Simulation summary

ordered Ga0.75Al0.25N (R-3m), lattice parameters set to Sc3AlN4 values by DFT-PBEsol => average nearest-neighbor distance 2.176 Å, average distance from the Ga site to its 6 nearest neighbors 2.199 Å
CsCuS (Cmcm), ε = +2.4% along [010], all other strain components zero by DFT-r2SCAN => lowest optical-branch frequency at the BZ center (negative for an imaginary mode) 34.80 1/cm, average electronic part of the relative permittivity 3.835, n_avg (long-wavelength limit, mean over directions) 1.958